Computed values

r2SCAN with semicore states predicts that an O atom (bonded to 1 Ga and 3 Zn at 1.79 to 2.09 Å) in low-density a-InGaZnO4 (ρ = 5.24 g/cm³) (melt-quench model no. 8, without defects) (remark: such values missed their lab check; a learned potential made the glass) has an electric quadrupole coupling constant C_Q of the O-17 nucleus of -3.08 MHz.